DFT (r2SCAN) run on Al2In2AsPSb2 (#6) (remark: doubtful: it includes the strain energy of another functional's geometry) finished: formation energy referenced to the R3m phases of InAlAsSb and InAlPSb = 1.428 meV per atom